Calculated properties

Calculations on TiMo2PtS8 (P3m1) (-1% biaxial strain in the (0001) plane) with PBE+D3(BJ) yield a lattice constant a of 3.195 angstrom, a cell length c of 23.65 angstrom, a mass density of 5.489 g cm⁻³, an average nearest-neighbor distance ⟨d_NN⟩ of 2.401 angstrom, a minimum distance from Pt to its nearest neighbors of 2.344 angstrom and a maximum first-shell Pt–neighbour separation r_max of 2.500 angstrom. Calculations on ScCdInO4 (#74) ([100] axis strained uniaxially by -1.5%) with GGA-PBE yield a lattice constant a of 6.376 angstrom, a cell length b of 6.550 angstrom, a cell length c of 9.323 angstrom, a mass density of 5.735 g cm⁻³, an average nearest-neighbor distance ⟨d_NN⟩ of 2.164 angstrom and a minimum distance from In to its nearest neighbors of 2.197 angstrom. Calculations on ferric antimonate (FeSbO4) (#22) with r²SCAN yield a lattice constant a of 5.474 angstrom, a cell length b of 5.476 angstrom, a cell length c of 9.888 angstrom, a mass density of 5.415 g cm⁻³, an average nearest-neighbor distance ⟨d_NN⟩ of 1.973 angstrom and a minimum distance from Sb to its nearest neighbors of 1.963 angstrom. When FeSbO4 (rutile, P42/mnm) is measured, the density is 6 g/cm³ (powder). With GGA-PBE, we obtain for TaSbO5 (#107) (pressure: 5 GPa) a lattice constant a of 5.312 angstrom, a cell length c of 9.019 angstrom, a mass density of 4.995 g cm⁻³, an average nearest-neighbor distance ⟨d_NN⟩ of 1.893 angstrom, a minimum distance from Ta to its nearest neighbors of 1.840 angstrom and a maximum first-shell Ta–neighbour separation r_max of 1.919 angstrom. With PBE+U, we obtain for KCrAsO4 (#33) a lattice constant a of 8.804 angstrom, a cell length b of 9.447 angstrom and a cell length c of 5.512 angstrom. Calculations on AlGaP2O8 (C2) with GGA-PBEsol yield a lattice constant a of 7.106 angstrom, a cell length b of 7.089 angstrom, a cell length c of 6.995 angstrom, a mass density of 2.702 g cm⁻³, an average nearest-neighbor distance ⟨d_NN⟩ of 1.578 angstrom and a conventional-cell β of 90.58 degrees. With rev-vdW-DF2, we obtain for ordered Sn0.5Ge0.5Se (#31) a lattice constant a of 4.033 angstrom, a cell length b of 11.28 angstrom, a cell length c of 4.452 angstrom, a mass density of 5.727 g cm⁻³, an average nearest-neighbor distance ⟨d_NN⟩ of 2.687 angstrom and a minimum distance from Ge to its nearest neighbors of 2.585 angstrom. With GGA-PBEsol, we obtain for Y3Ni13B2 (P6/mmm) (+1% biaxial strain in the (0001) plane) a lattice constant a of 4.923 angstrom, a cell length c of 10.71 angstrom, a mass density of 7.767 g cm⁻³, an average nearest-neighbor distance ⟨d_NN⟩ of 2.305 angstrom, a minimum distance from B to its nearest neighbors of 2.019 angstrom and a maximum first-shell B–neighbour separation r_max of 2.019 angstrom. When unstrained Y3Ni13B2 (P6/mmm) is measured, a = 4.952 Å (298 K). With GGA-PBE, we obtain for Co2Ni2ZnSn11 (#10) a lattice constant a of 6.605 angstrom, a cell length b of 7.809 angstrom, a cell length c of 6.918 angstrom and a conventional-cell β of 91.80 degrees. Calculations on CsAgF3 perovskite with GGA-PBE yield a lattice constant a of 6.583 angstrom, a cell length c of 8.748 angstrom, a mass density of 5.218 g cm⁻³, an average nearest-neighbor distance ⟨d_NN⟩ of 2.331 angstrom, a minimum distance from Cs to its nearest neighbors of 3.203 angstrom and a maximum first-shell Cs–neighbour separation r_max of 3.291 angstrom. Measurements on it find a = 6.489, c = 8.52 Å (tetragonal distorted perovskite). Calculations on ordered Ca0.5Ba0.5Hf0.5Zr0.5O3 (#6) ([100] axis strained uniaxially by +2%) with r²SCAN yield a lattice constant a of 5.961 angstrom, a cell length b of 4.105 angstrom, a cell length c of 5.831 angstrom, a mass density of 6.324 g cm⁻³, an average nearest-neighbor distance ⟨d_NN⟩ of 2.149 angstrom and a minimum distance from O to its nearest neighbors of 2.015 angstrom. Calculations on ZrTiN (Cmmm) (-2% uniaxial strain along [010]) with GGA-PBE yield a lattice constant a of 7.062 angstrom, a cell length b of 7.519 angstrom, a cell length c of 3.191 angstrom, a mass density of 6.001 g cm⁻³, an average nearest-neighbor distance ⟨d_NN⟩ of 2.150 angstrom and a minimum distance from N to its nearest neighbors of 2.125 angstrom.